Computed values

ordered W$_{0.5}$Mo$_{0.5}$Se$_{2}$ [P$\bar{6}$m2], -1% (0001) biaxial strain | PBE+D3(BJ) | lowest zone-center optical phonon frequency (negative if imaginary): 29.27 cm^-1 | one-third of the trace of the high-frequency dielectric tensor: 13.70 | static refractive index n(0) averaged over directions: 3.701
ordered In$_{0.5}$Ga$_{0.5}$N [P3m1] | PBEsol+D3(BJ) | lowest zone-center optical phonon frequency (negative if imaginary): 99.40 cm^-1
wurtzite GaAs [P63mc], +3.6% uniaxial strain along [0001] | Tersoff (force field) | lowest zone-center optical phonon frequency (negative if imaginary): 88.24 cm^-1
platinum disulfide (PtS$_{2}$), nanosheet, +2.4% equibiaxial in-plane strain | PBE | lowest zone-center optical phonon frequency (negative if imaginary): 281.3 cm^-1
sodium hexafluorophosphate (NaPF$_{6}$) [Fm$\bar{3}$m] | PBEsol (remark: doubtful) | lowest zone-center optical phonon frequency (negative if imaginary): -31.78 cm^-1
Pb$_{2}$Bi$_{2}$Se$_{5}$ [P$\bar{3}$m1] | rev-vdW-DF2 | lowest zone-center optical phonon frequency (negative if imaginary): 28.05 cm^-1
Ga4TeSeS2 [P3m1] | LDA | lowest zone-center optical phonon frequency (negative if imaginary): 27.58 cm^-1
hafnium silicon selenide (HfSiSe) [P4/nmm] | PET-MAD-S 1.6 (machine-learned potential) | lowest zone-center optical phonon frequency (negative if imaginary): 89.81 cm^-1
AlBNP [P3m1], -1% (0001) biaxial strain | PBE | lowest zone-center optical phonon frequency (negative if imaginary): 185.4 cm^-1
In2AlBi3 [P3m1] | PBE | lowest zone-center optical phonon frequency (negative if imaginary): 21.59 cm^-1
NbTi$_{3}$Si$_{4}$ [Pm] | PET-OMAD-S (machine-learned potential) | lowest zone-center optical phonon frequency (negative if imaginary): 160.2 cm^-1
Fe4Co3Ni [P4/mmm] | MEAM (force field) | lowest zone-center optical phonon frequency (negative if imaginary): 116.4 cm^-1